Computed values

Zn2SnO4 (space group Pnma, orthorhombic)
functional: DFT-r2SCAN
κ_L along the highest-κ direction at 300 K (r2SCAN, BTE): 7.56 W m-1 K-1

CaLaMgTaO6 (space group Pc, monoclinic)
functional: DFT-r2SCAN
κ_L along the highest-κ direction at 300 K (r2SCAN, BTE): 3.69 W m-1 K-1

YPSe4 (space group P-1)
functional: r2SCAN+rVV10
κ_L along the highest-κ direction at 300 K (r2SCAN, BTE): 2.31 W m-1 K-1

Bi2ScS4Br (space group C2/m, monoclinic)
functional: r2SCAN+rVV10
κ_L along the highest-κ direction at 300 K (r2SCAN, BTE): 3.22 W m-1 K-1

CsLaTe2 (space group R-3m, rhombohedral)
functional: r2SCAN+rVV10
κ_L along the highest-κ direction at 300 K (r2SCAN, BTE): 2.08 W m-1 K-1

Ag2GeO3 (space group P212121, orthorhombic)
functional: DFT-r2SCAN
κ_L along the highest-κ direction at 300 K (r2SCAN, BTE): 1.58 W m-1 K-1

Ca3As2P (space group P-62m)
functional: r2SCAN+rVV10
κ_L along the highest-κ direction at 300 K (r2SCAN, BTE): 5.29 W m-1 K-1

InAsTe3 (space group P21/c, monoclinic), temperature: 300
functional: DFT-r2SCAN
κ_L along the highest-κ direction at 300 K (r2SCAN, BTE): 0.46 W m-1 K-1
Tr(κ_L)/3 of the isotopically pure material at 300 K (BTE, r2SCAN functional): 0.35 W m-1 K-1
τ_4ph⁻¹/τ_tot⁻¹ for heat-carrying modes (r2SCAN-BTE, T = 300 K): 19.0 %
r2SCAN BTE mean free path Λ_50 at 50% thermal conductivity accumulation at 300 K: 5.0 nm
lattice thermal conductivity along the a axis at 300 K from the Boltzmann transport equation with r2SCAN: 0.34 W m-1 K-1
r2SCAN lattice thermal conductivity κ_L in the b direction at 300 K from the phonon Boltzmann equation: 0.31 W m-1 K-1